First-principles data

r2SCAN+rVV10 gives the band of the bend of OH bonded to Ga (the lower in wavenumber of 2 such; one mode per cell) at the reacting site before the step O-H* + HfCl4 → O-HfCl3* + HCl on a-InGaZnO₄ with 6.9 surface OH sites per nm² (1.2 nm² cell) (remark: such values missed their lab check in r2SCAN+rVV10; one small patch, and a learned potential made the glass) a harmonic vibrational wavenumber ν̃ of 826 cm^-1.
DFT (PBEsol) gives the band of the bend of OH bonded to two Hf (mixed with the antisymmetric Hf-O stretch of OH bonded to two Hf; the 5th highest in wavenumber of 5 such; one mode per cell) at the reacting site before the step O-HfCl3* + H2O → O-HfCl2(OH)* + HCl (earlier: HfCl4 binds at O-H and loses Cl as HCl) on amorphous HfO2 with 6.7 OH per nm² (1.2 nm² cell) (remark: such values missed their lab check in r2SCAN+rVV10; one small patch, and a learned potential made the glass) a harmonic vibrational wavenumber ν̃ of 589 cm^-1.
DFT (PBEsol) gives the band of the bend of CH bonded to C and Si (the higher in wavenumber of 2 such; one mode per cell) at the reacting site after the step C2H2(g) → C2H2* (at the two atoms of one dimer (bare Si and bare Si)) on Si(001)-(2×1) slab with the remaining surface sites passivated by hydrogen (2.4 nm² cell) (remark: the product may have lower forms) a harmonic vibrational wavenumber ν̃ of 1194 cm^-1.
DFT (PBEsol) gives the band of the skeletal bend at CH bonded to two C and Ru (2 modes per cell) at the reacting site after the step Ru(chd)(CO)3 → Ru(chd)(CO)2* + CO (chd = 1,3-cyclohexadiene) on hydroxylated α-Al2O3(0001), with 15.3 bridging OH per nm² (1.4 nm² cell) (remark: such values missed their lab check in r2SCAN+rVV10; the product may have lower forms) an intensity-weighted harmonic frequency ΣI_iω_i/ΣI_i of 587 cm^-1.